Simulation summary

[GGA-PBEsol] rhombohedral TiHfCN (R3m, rhombohedral), neutral Hᵢ defect, 28-atom supercell: density of states within about 0.4 eV of the Fermi level = 0.296 states/eV per atom
[GGA-PBEsol] cubic SnSTe (F-43m, cubic): density of states within about 0.4 eV of the Fermi level = 0.329 states/eV per atom
[GGA-PBE] tetragonal rubidium copper sulfide RbCu₄S₃ (P4/mmm, tetragonal), neutral V_Cu defect, 32-atom supercell (remark: doubtful): density of states within about 0.4 eV of the Fermi level = 0.521 states/eV per atom
[SCAN] A15 Nb₃Al, Mg_Al defect, dopant: Mg, 12.5%: density of states within about 0.4 eV of the Fermi level = 1.216 states/eV per atom
[PBE+D3(BJ)] tetragonal Cu₃SbSe₄ (I-42m, tetragonal), I_Se defect, on 1 of 16 sublattice sites: density of states within about 0.4 eV of the Fermi level = 0.471 states/eV per atom
[r²SCAN] Si4Sn3Ge (P-43m), Sb substituting for Sn, 16.7% Sb: density of states within about 0.4 eV of the Fermi level = 0.244 states/eV per atom
[GGA-PBEsol] R8 Ge: density of states within about 0.4 eV of the Fermi level = 0.144 states/eV per atom
[GGA-PBE] trigonal intermetallic Au₃AgIn (P3m1, trigonal), neutral In_Au defect (next to 3 Ag, 6 Au and 2 In), 30-atom supercell: density of states within about 0.4 eV of the Fermi level = 0.312 states/eV per atom
[LAK] trigonal cobalt nickel silicide CoNi₂Si₆ (P-3m1, trigonal), Cu_Ni defect, dopant: Cu, 12.5%: density of states within about 0.4 eV of the Fermi level = 0.197 states/eV per atom
[GGA-PBEsol] tetragonal mercury barium copper oxide HgBa₂CuO₄ (P4/mmm, tetragonal), Y_Ba defect, on 1 of 8 sublattice sites: density of states within about 0.4 eV of the Fermi level = 0.165 states/eV per atom
[GGA-PBE] tetragonal tantalum molybdenum nitride TaMoN (P4/nmm, tetragonal), O_N defect, on 1 of 8 sublattice sites: density of states within about 0.4 eV of the Fermi level = 0.289 states/eV per atom
[LDA] InVC2 (P3m1), N substituting for C (next to 1 V), 25% N: density of states within about 0.4 eV of the Fermi level = 0.506 states/eV per atom, spin polarisation near the Fermi level = 25.18 %, net spin moment of the cell = 0.834 μB, largest spin moment on one atom = 0.538 μB